HSE06 + spin-orbit coupling predicts that conduction electrons in La4PdO7 (space group C2/m) has a thermoelectric power at 600 K and a carrier density of 1e+18 cm⁻³ of -625 μV/K, a thermoelectric power at 600 K and a carrier density of 1e+19 cm⁻³ of -427 μV/K, a thermoelectric power at 600 K and a carrier density of 1e+20 cm⁻³ of -233 μV/K and a thermoelectric power at 600 K and a carrier density of 1e+21 cm⁻³ of -61 μV/K.
HSE06 + spin-orbit coupling predicts that valence-band holes in rock-salt SrS has a thermoelectric power at 600 K and a carrier density of 1e+18 cm⁻³ of 653 μV/K, a thermoelectric power at 600 K and a carrier density of 1e+19 cm⁻³ of 455 μV/K, a thermoelectric power at 600 K and a carrier density of 1e+20 cm⁻³ of 266 μV/K and a thermoelectric power at 600 K and a carrier density of 1e+21 cm⁻³ of 120 μV/K.